Simulation summary

Calculations on SbTeY2 (space group R-3m, no. 166) with PET-MAD-S 1.6 (machine-learned potential) (remark: without LO-TO splitting) yield a maximum zone-center phonon frequency (no LO-TO splitting) of 170 cm^-1.

With BLYP, we obtain for NbNiPt2 (space group Pmmn, no. 59) a density of states within about 0.2 eV of the Fermi energy of 0.525 states/eV per atom.

Calculations on AgCd2GaTe4 (space group I-42m, no. 121) (+0.5% isotropic strain within the (001) plane) with GGA-PBEsol yield a V/N of 32 Å^3/atom.

With GGA-PBEsol, we obtain for Br5In4Tl (space group Immm, no. 71) (remark: doubtful) an average high-frequency dielectric constant of 6.916 and a polarization-averaged long-wavelength refractive index of 2.630.

Calculations on NiAuBi3 (space group P21/m) with HSE yield a density of states within about 0.2 eV of the Fermi energy of 0.364 states/eV per atom, a VRH shear modulus G of 15.38 GPa, a polycrystalline Young's modulus (Hill) of 41.82 GPa, a ν_VRH of 0.360, a polycrystalline longitudinal sound velocity of 2.433 km/s and a polycrystalline transverse sound velocity of 1.139 km/s.

With HSE, we obtain for BCr2In (space group P63/mmc, no. 194) (remark: doubtful) an elastic stiffness c44 of 61.84 GPa, a ν_VRH of 0.116, a polycrystalline longitudinal sound velocity of 4.406 km/s, a polycrystalline transverse sound velocity of 2.903 km/s and a θD from elastic constants of 386.1 K.

With GGA-PBEsol, we obtain for Al2CuRhTi2 (space group P-6m2, no. 187) a compression modulus of 148 GPa.

Calculations on MnAgAu2S4 (space group I-42m) with MACE-MPA-0 (machine-learned potential) yield a highest zone-center phonon frequency of the computed cell of 306.6 cm^-1.